Simulation summary

[transition-state theory on r2SCAN+rVV10] aminated monoclinic HfO2(001), with 3.8 bridging NH2 and 3.8 bridging OH per nm², MoO2Cl2 adsorbed on a full inhibitor layer of aniline (bound by aniline + NH2* → C6H6N* + NH3; 3.8 per nm²), 1.06 nm² cell (remark: not checked against measurements; the slab has a lower form; with estimated vibrations): activation energy for molecular desorption from the Arrhenius equation at 400 °C = 0.46 eV, lg(A/s⁻¹) for desorption of the undissociated molecule, T = 400 °C = 16.4, log10 of the molecular desorption rate constant in s⁻¹ at 250 °C = 11.9, log10 of the molecular desorption rate constant in s⁻¹ at 400 °C = 13.0